DD-r2SCAN predicts that interstitial N in monoclinic ZrO2 (space group P21/c) (net spin 0 μB at charge -1 and 1 μB at charge -2) (remark: a lower electronic state was found; one charge is never the lowest (negative U); the host also self-traps holes; such values missed their lab check) has a photon energy of vertical emission on hole capture at charge -2, if radiative of 1.44 eV.

HISS gives a Be substitutional on Ga in beta-Ga<sub>2</sub>O<sub>3</sub> (space group C2/m) (Ga site with 4 O ligands, mean bond length 1.84 Å, net spin moment 1 μB when the charge is 0 and 0 μB when it is -1) (remark: the host also self-traps holes; such values missed their lab check) a photon energy of vertical emission on hole capture at charge -1, if radiative of 0.16 eV and a vertical photoionisation energy for hole release from charge state 0 of 3.67 eV.

DD-r2SCAN predicts that a Tc substitutional on Ti in rutile TiO<sub>2</sub> (spin-polarized, total moment 1 μB at charge state +2 and 2 μB at charge state +1) (remark: depends on the cell's size; such values missed their lab check) has a photon energy of vertical emission on electron capture at charge +2, if radiative of 1.18 eV and a vertical electron photoionization energy of the defect in charge state +1 of 2.95 eV.

DD-r2SCAN gives P on Se's site in 2H-WSe2 (space group P63/mmc) (net spin 1 μB at charge 0 and 0 μB at charge -1) (remark: depends on the cell's size; such values missed their lab check) a photon energy of vertical emission on electron capture at charge 0, if radiative of 1.23 eV, a vertical electron photoionization energy of the defect in charge state -1 of 1.28 eV, a photon energy of vertical emission on hole capture at charge -1, if radiative of 0.16 eV and a vertical photoionisation energy for hole release from charge state 0 of 0.21 eV.

HISS gives a defect pair of a Se substitutional on As and a vacancy on the As sublattice in zincblende GaAs (spin-polarized, total moment 1 μB at charge state +1 and 0 μB at charge state 0) (remark: one charge is never the lowest (negative U); such values missed their lab check) a photon energy of vertical emission on electron capture at charge +1, if radiative of 0.62 eV and a vertical photoionisation energy for hole release from charge state +1 of 1.10 eV.

hybrid DFT (HSE06) predicts that a defect pair of a N substitutional on O and a N substitutional on O in baddeleyite-type HfO<sub>2</sub> (4-fold Hf-coordinated O site (mean distance 2.20 Å) and 4-fold Hf-coordinated O site (mean distance 2.20 Å), total magnetic moment 0 μB for q = 0 and 1 μB for q = -1, metastable configuration for q = 0) (remark: one charge is never the lowest (negative U); a lower electronic state was found; the host also self-traps holes; such energies were too low in their lab check) has a photon energy of vertical emission on hole capture at charge -1, if radiative of 0.42 eV.

DFT (r2SCAN) gives a defect pair of an Y substitutional on Zr and a vacancy on the O sublattice in HfZrO<sub>4</sub> (space group Pc) (O site, 1 Hf + 2 Zr neighbours at a mean 2.11 Å, net moment 1 μB at charge +2 and 0 μB at charge +1) (remark: one charge would lose its carrier to a band; such energies were too low in their lab check) a photon energy of vertical emission on electron capture at charge +2, if radiative of 3.56 eV.

DD-r2SCAN predicts that a defect pair of a C substitutional on O and a vacancy on the O sublattice in sapphire (Al<sub>2</sub>O<sub>3</sub>) (spin-polarized, total moment 1 μB at charge state +3 and 0 μB at charge state +2) (remark: it has rearranged away from the named sites; one charge is never the lowest (negative U); such values missed their lab check) has a photon energy of vertical emission on electron capture at charge +3, if radiative of 5.11 eV, a vertical electron photoionization energy of the defect in charge state +2 of 8.47 eV, a photon energy of vertical emission on hole capture at charge +2, if radiative of 1.68 eV and a vertical photoionisation energy for hole release from charge state +3 of 5.04 eV.

DD-r2SCAN gives a defect pair of a vacancy on the In sublattice and a F interstitial defect in cubic In<sub>2</sub>O<sub>3</sub> (In site with 6 O ligands, mean bond length 2.19 Å, net spin moment 2 μB when the charge is 0 and 1 μB when it is -1) (remark: the same atoms are lower as another defect; one charge is never the lowest (negative U); the host also self-traps holes; such values missed their lab check) a photon energy of vertical emission on hole capture at charge -1, if radiative of 1.01 eV.

DFT (r2SCAN) predicts that a defect pair of Pt on a lattice site and S on a lattice site in diamond cubic Si (space group Fd-3m) (μ<sub>tot</sub>(q = -1) = 1 μB, μ<sub>tot</sub>(q = -2) = 0 μB, q = -1 in a metastable atomic configuration) (remark: it has rearranged away from the named sites; one charge is never the lowest (negative U); such energies were too low in their lab check) has a photon energy of vertical emission on electron capture at charge -1, if radiative of 0.46 eV and a vertical photoionisation energy for hole release from charge state -1 of 0.32 eV.

hybrid DFT (HSE06) gives a defect pair of a Ga substitutional on Al and a vacancy on the Al sublattice in wurtzite AlN (spin-polarized, total moment 2 μB at charge state -1 and 1 μB at charge state -2) (remark: such energies were too low in their lab check) a photon energy of vertical emission on electron capture at charge -1, if radiative of 2.52 eV, a vertical electron photoionization energy of the defect in charge state -2 of 3.89 eV, a photon energy of vertical emission on hole capture at charge -2, if radiative of 1.70 eV and a vertical photoionisation energy for hole release from charge state -1 of 3.08 eV.

HISS predicts that Hg on Ti's site in tetragonal SrTiO3 (space group I4/mcm) (net spin 1 μB at charge +1 and 0 μB at charge 0, in a metastable form at charge +1) (remark: one charge is never the lowest (negative U); depends on the cell's size; may include a distortion of the host itself; such values missed their lab check) has a photon energy of vertical emission on electron capture at charge +1, if radiative of 1.41 eV, a vertical electron photoionization energy of the defect in charge state 0 of 3.72 eV, a photon energy of vertical emission on hole capture at charge 0, if radiative of 0.33 eV and a vertical photoionisation energy for hole release from charge state +1 of 2.65 eV.

DFT (r2SCAN) predicts that Pd on a lattice site in cubic diamond (C) (spin-polarized, total moment 0 μB at charge state +2 and 1 μB at charge state +1) (remark: such energies were too low in their lab check) has a photon energy of vertical emission on electron capture at charge +2, if radiative of 3.50 eV, a vertical electron photoionization energy of the defect in charge state +1 of 3.96 eV, a photon energy of vertical emission on hole capture at charge +1, if radiative of 0.40 eV and a vertical photoionisation energy for hole release from charge state +2 of 0.86 eV.

DD-r2SCAN predicts that Fe on Si's site in Si2N2O (space group Cmc21) (net spin 4 μB at charge 0 and 5 μB at charge -1) (remark: such values missed their lab check) has a photon energy of vertical emission on electron capture at charge 0, if radiative of 5.30 eV, a vertical electron photoionization energy of the defect in charge state -1 of 7.20 eV, a photon energy of vertical emission on hole capture at charge -1, if radiative of 0.84 eV and a vertical photoionisation energy for hole release from charge state 0 of 2.75 eV.

hybrid DFT (HSE06) predicts that a defect pair of a Mg substitutional on Si and a Li interstitial defect in low quartz (SiO<sub>2</sub>) (μ<sub>tot</sub>(q = +2) = 1 μB, μ<sub>tot</sub>(q = +1) = 2 μB, q = +1 in a metastable atomic configuration) (remark: it has rearranged away from the named sites; the same atoms are lower as another defect; a lower electronic state was found; such energies were too low in their lab check) has a photon energy of vertical emission on electron capture at charge +2, if radiative of 2.22 eV and a vertical photoionisation energy for hole release from charge state +2 of 5.60 eV.

DFT (r2SCAN) predicts that Fe on Y's site in cubic Y2O3 (space group Ia-3) (on the Y site with 6 O neighbours at a mean 2.28 Å, net spin 3 μB at charge +2 and 4 μB at charge +1) (remark: a lower electronic state was found; such energies were too low in their lab check) has a photon energy of vertical emission on electron capture at charge +2, if radiative of 2.91 eV.

hybrid DFT (HSE06) predicts that a defect pair of an Al substitutional on Ga and a Li substitutional on Ga in hexagonal GaN (spin-polarized, total moment 2 μB at charge state 0 and 1 μB at charge state -1) (remark: such energies were too low in their lab check) has a photon energy of vertical emission on electron capture at charge 0, if radiative of 1.96 eV and a vertical photoionisation energy for hole release from charge state 0 of 1.26 eV.

DFT (r2SCAN) predicts that a defect pair of a Ge substitutional on Si and a vacancy on the Si sublattice in 4H-SiC (Si(h)–Si(h) pair, M = 2 μB (q = 0), M = 3 μB (q = -1), metastable at q = 0) (remark: the same atoms are lower as another defect; may be a broken-symmetry spin state; the pair isn't bound at some charges; such energies were too low in their lab check) has a photon energy of vertical emission on electron capture at charge 0, if radiative of 1.52 eV, a vertical electron photoionization energy of the defect in charge state -1 of 1.95 eV, a photon energy of vertical emission on hole capture at charge -1, if radiative of 0.66 eV and a vertical photoionisation energy for hole release from charge state 0 of 1.09 eV.

hybrid DFT (HSE06) gives a defect pair of an Al substitutional on Ga and a vacancy on the Zn sublattice in InGaZnO<sub>4</sub> (space group P2/m) (cation-ordered cell, M = 1 μB at charge +1, M = 0 μB at charge 0) (remark: one charge is never the lowest (negative U); such energies were too low in their lab check) a photon energy of vertical emission on electron capture at charge +1, if radiative of 0.15 eV, a vertical electron photoionization energy of the defect in charge state 0 of 2.99 eV and a vertical photoionisation energy for hole release from charge state +1 of 2.87 eV.

HISS gives a Sb substitutional on La in hexagonal La<sub>2</sub>O<sub>3</sub> (μ<sub>tot</sub>(q = -1) = 1 μB, μ<sub>tot</sub>(q = -2) = 0 μB, q = -2 in a metastable atomic configuration) (remark: one charge is never the lowest (negative U); such values missed their lab check) a photon energy of vertical emission on electron capture at charge -1, if radiative of 0.17 eV and a vertical electron photoionization energy of the defect in charge state -2 of 2.80 eV.

HISS gives Mg on Al's site in rhombohedral LaAlO3 (space group R-3c) (net spin 1 μB at charge 0 and 0 μB at charge -1) (remark: such values missed their lab check) a photon energy of vertical emission on electron capture at charge 0, if radiative of 3.96 eV and a vertical photoionisation energy for hole release from charge state 0 of 2.20 eV.

DD-r2SCAN predicts that a Rh substitutional on Ge in rutile GeO<sub>2</sub> (space group P4<sub>2</sub>/mnm) (spin-polarized, total moment 2 μB at charge state +1 and 1 μB at charge state 0) (remark: such values missed their lab check) has a photon energy of vertical emission on electron capture at charge +1, if radiative of 3.15 eV, a vertical electron photoionization energy of the defect in charge state 0 of 4.59 eV, a photon energy of vertical emission on hole capture at charge 0, if radiative of 0.41 eV and a vertical photoionisation energy for hole release from charge state +1 of 1.85 eV.

hybrid DFT (HSE06) gives a Rh substitutional on In in zincblende InP (spin-polarized, total moment 2 μB at charge state 0 and 3 μB at charge state -1) (remark: the spin is unsure; such energies were too low in their lab check) a photon energy of vertical emission on electron capture at charge 0, if radiative of 0.36 eV, a vertical electron photoionization energy of the defect in charge state -1 of 0.75 eV, a photon energy of vertical emission on hole capture at charge -1, if radiative of 0.60 eV and a vertical photoionisation energy for hole release from charge state 0 of 0.98 eV.

DFT (r2SCAN) gives an Au substitutional on Si in zincblende SiGe (ordered-alloy cell, N↑ − N↓ equivalent to 1 μB with defect charge 0 and 0 μB with defect charge -1) (remark: the spin is unsure; such energies were too low in their lab check) a photon energy of vertical emission on electron capture at charge 0, if radiative of 0.34 eV, a vertical electron photoionization energy of the defect in charge state -1 of 0.46 eV, a photon energy of vertical emission on hole capture at charge -1, if radiative of 0.31 eV and a vertical photoionisation energy for hole release from charge state 0 of 0.43 eV.